Computed values

crystal, case, functional, remark, mean energy of the majority-spin W d level in the conduction band (above the valence band edge) [eV], bottom of the majority-spin W d level in the conduction band (above the valence band edge) [eV], top of the majority-spin W d level in the conduction band (above the valence band edge) [eV], filling of the majority-spin W d level in the conduction band [%], share on W of the majority-spin W d level in the conduction band [%]
tungsten-doped R3m InGaZnO4 with a dopant concentration of 3.1×10²¹ cm⁻³ (25% of the indium sites), "host crystal with unmixed Ga and Zn layers at its undoped r2SCAN lattice constants, regularly spaced neutral dopants, without spin-orbit effects", r2SCAN, "not checked against measurements; dopant states pin the Fermi level, so the carrier count is an estimate", 2.55, 2.04, 2.84, 93, 75